Calculated properties

With r2SCAN+rVV10//rev-vdW-DF2, we obtain for B_ad on Ir(100) (remark: the same calculation in rev-vdW-DF2 missed its lab check) an energy of formation from BH₃(g) and H₂(g) of -2.67 eV. With rev-vdW-DF2, we obtain for H2 adsorbed on Al/Cu-terminated η2-CuAl(001) (axes b < c < a) a ΔZPE_ads of 0.04 eV, a net charge of the adsorbed species by Bader analysis of -0.02 e, a work function change upon adsorption at one adsorbate per 1.23 nm² of -0.01 eV and a highest adsorbate normal-mode frequency (harmonic approximation) of 4264 cm⁻¹. Calculations on layered hexagonal (held flat) AlN with Mg on 8.33% of the cation sites and Sn on 8.33% of the cation sites (stress-free, one quasi-random Al40Mg4Sn4N48 cell) with r2SCAN+rVV10 (remark: not checked against measurements) yield an energy relative to the wurtzite phase of 216.3 meV per formula unit. With r2SCAN on HSE06 geometries, we obtain for bismuth at the titanium position (BiTi) in anatase titania (I4₁/amd, no. 141) (charge 0, spin 1/2, about D2d symmetry, nucleus: Ti with 6 O at 1.89 to 2.04 Å, 3.85 Å from the atom with the most spin, mean of 4 alike) (remark: this charge is never the stable one; in a test radical the isotropic part was over 25% off the all-electron value) an isotropic hyperfine parameter a for ⁴⁷Ti of 0.24 MHz and an axial component of the ⁴⁷Ti hyperfine tensor, (A∥ − a_iso)/2 of 0.47 MHz. Calculations on (101̄0) cleavage of LN (R3c, no. 161) (LiNbO3-type structure, a corrugated cut whose sides interlock by 0.24 Å, with O outermost on one side and Li and O on the other) with r2SCAN yield an unrelaxed separation energy at an opening displacement of 1.05 Å of 3.081 J/m^2, an unrelaxed separation energy at an opening displacement of 1.4 Å of 3.911 J/m^2, an unrelaxed separation energy at an opening displacement of 1.9 Å of 4.665 J/m^2, an unrelaxed separation energy at an opening displacement of 2.6 Å of 5.173 J/m^2 and an unrelaxed separation energy at an opening displacement of 3.6 Å of 5.421 J/m^2. With r2SCAN on r2SCAN+rVV10 geometries, we obtain for a free-standing (100) film of 8 cation layers cut from rock salt (Fm-3m) GaN (2×2 cell, with 3 H2O taken up on each face per 36 Å² cell) (remark: not checked against measurements; it may have no barrier to the lower form; sensitive to the arrangement of H; only metastable) an abs(E_vac(top face) − E_vac(bottom face)) of 0.01 eV. With r2SCAN+rVV10, we obtain for the reaction NH3(g) + C2H5* → NH2* + C2H6(g) (exchange with a surface group; the molecule's H atom bonds to the surface group's C atom, and the rest of the molecule stays on the surface) at a surface Al atom on otherwise clean AlN(101̄0) (with H bound to one N next to the site, in a cell of 1.23 nm²) a TS bond length of the new H-C bond of 1.26 Å, a TS bond length of the scissile N-H bond of 1.63 Å, a TS bond length of the scissile Al-C bond of 2.33 Å and a lower bound on the imaginary barrier frequency ω‡ of 811 cm⁻¹. With harmonic transition-state theory on rev-vdW-DF2, we obtain for Rh(CH₂CHCH₂)₃* dissociation into Rh(CH₂CHCH₂)₂* and CH₂CHCH₂* on Rh(111) with 7.6 preadsorbed CO per nm² (supercell area of 1.57 nm²) (remark: this method missed its lab check on clean surfaces' barriers; an adsorbed state may be short-lived; the path may rise further; only an estimate, as no saddle converged; may be too fast, as any rise to the separated fragments isn't counted) a decadic logarithm of the forward rate coefficient in s⁻¹ at 200 °C of 9.4, a decadic logarithm of the forward rate coefficient in s⁻¹ at 300 °C of 9.9 and a decadic logarithm of the forward rate coefficient in s⁻¹ at 400 °C of 10.3. Calculations on an O atom (neighbours Zn at 1.91 Å (which has 4 O), Zn at 1.96 Å (4 O), Zn at 2.02 Å (4 O), Zn at 2.02 Å (3 O); 2.6 Å from the defect) at an O vacancy holding one H (charge -1; as H on metal; the missing O was bonded to 4 Zn; nearest metals Zn at 1.7 Å, Zn at 1.8 Å, Zn at 1.9 Å, Zn at 2.1 Å and Zn at 3.2 Å) in a-In-Zn-O (cation ratio In:Zn = 1:5) with HSE06 ΔSCF on r2SCAN geometries (remark: not checked against measurements; a learned potential made the glass; it may ionize in a larger cell; metals trap two of the electrons, and in HSE06 such forms are almost never as stable as charge +1; without the cell's charged background, about 0.2 eV higher per unit of positive charge) yield an O 1s BE shift vs. mean O BE of the defect-free film of -0.15 eV. Calculations on an In atom (bonded to 6 O; 3.12 Å from the defect) at an O vacancy holding one H (charge +1; as H on metal; the missing O was bonded to 3 In; nearest metals In at 2.1 Å, In at 2.2 Å, In at 2.3 Å, In at 3.1 Å and In at 3.2 Å) in In₂O₃ in the amorphous phase with LAK on r2SCAN geometries (remark: such values missed their lab check, which had only other elements; a learned potential made the glass) yield an indium-115 quadrupolar coupling C_Q of -121 MHz. Calculations on an ordered monolayer of the alkyne C10H18 (R-C≡CH → RCC* + ½ H2, R = octyl) on pristine Ag(111) (2-molecule cell, 5.56 molecules/nm²) with optB88-vdW on rev-vdW-DF2 geometries (remark: not checked against measurements; noisy by about 0.05 eV) yield a work function of the surface without the monolayer of 4.79 eV. Calculations on the reaction Si-H* + GaEt3 → Si-Et* + GaHEt2 (ligand's swap with surface hydrogen) on Si(100)-2×1 slab with the dangling bond of every dimer atom saturated by one H (cell area 1.18 nm²) with r2SCAN+rVV10 (remark: so low a frequency is only rough) yield a lower bound on the imaginary barrier frequency ω‡ of 173 cm⁻¹. Calculations on NH₃-assisted hydrolysis of the Si–Ge bond in the SiGe cluster model SiH(GeH₃)₂-GeH₃ in aqueous solution (3 extra explicit H2O, [etchant] = 1 M, direct route, no adduct) with ωB97M-V/SMD//B3LYP-D4 (remark: this method missed its lab check; the change with temperature is unreliable; ωB97M-V's barriers for Ge and SiGe are far above those from measured etch rates) yield an overall free-energy barrier ΔG‡ (80 °C, largest climb from the reactants or any earlier minimum) of 89.4 kJ mol⁻¹ and a log10(k_Eyring/s⁻¹) per bond at 80 °C with 1 mol/L etchant of -0.4. Calculations on the gas-phase dissociative ionization e⁻ + SiEt(OMe)3 → Si(OMe)3 + C2H5⁺ + 2 e⁻ with CCSD(T)//ωB97X-D3(BJ) (remark: not checked against measurements) yield a thermochemical onset at 0 K of 12.09 eV. Calculations on the dissociation step [Fe(C₂H₃O₂)(H₂O)₅]⁺ = [Fe(C₂H₃O₂)(OH)(H₂O)₄] + H⁺ (aqueous) (ligand, in any protonation state: acetate) with r2SCAN-D4/SMD//B3LYP-D4 with no outer waters and a literature proton hydration energy (remark: the same calculation in ωB97M-V/SMD missed its lab check; the method's mean absolute error on like measurements is 4.0 log units) yield an acid ionization constant (pK_a) at 25 °C of 9.6. Calculations on Nb on Zr's site in ZrO2 (Pca21) with G0W0@r2SCAN + r2SCAN relaxation energies (remark: less sure for a partly filled d or f shell; a charge may not be stable; an unsure finite-size correction; the carriers may be the host's own; the host's gap may be too narrow; not converged with the cell's size; not checked against measurements) yield an ε(-4/-5) − Ev of 5.34 eV.